Simulation summary

rhombohedral RbSc(SeO3)(SeO4) [R-3m] by DFT (r2SCAN) -> in-plane (ab) hole effective mass 6.8 m₀
ZnO [P63mc] by DFT (r2SCAN) -> in-plane (ab) hole effective mass 1.9 m₀, c-axis hole mass mh,c 2.5 m₀; vs experimental value: ZnO (wurtzite, P63mc): hole mass = 0.59 m_e (in the basal plane, A valence band), hole mass = 0.59 m_e (along c, A valence band)
tetragonal TaRh2Ir [P4/mmm] by DFT (r2SCAN) -> average volume per atom 15 Å3/atom
Cu2SeS [I-42d] by DFT (r2SCAN) -> DOS at EF 0.82 per eV per atom